First-principles data

[HSE06] near-interface N_O in an a-SiO₂/a-InGaZnO₄ stack, 0.3 Å from interface 1 in a-SiO₂, coordinated by 1 In, 1 Si and 1 Zn (remark: one site in one model; a nearby site is lower; a lower state of another sort isn't counted; includes a wider rearrangement of the stack; not converged with the cell's size; an unsure charge correction; its depth differs with its charge; this method missed its lab check): disproportionation energy U_eff for 2 D^q → D^(q+1) + D^(q−1), q = +4 = -0.69 eV, disproportionation energy U_eff for 2 D^q → D^(q+1) + D^(q−1), q = +3 = 0.42 eV
[HSE06] N vacancy close to the Si(001)/Si₂N₂O interface, within a-Si₂N₂O, 2.4 Å beyond interface 1, first shell of 3 Si (remark: one site in one model; the defect moves or rebonds away from this site; this method missed its lab check): disproportionation energy U_eff for 2 D^q → D^(q+1) + D^(q−1), q = 0 = -0.87 eV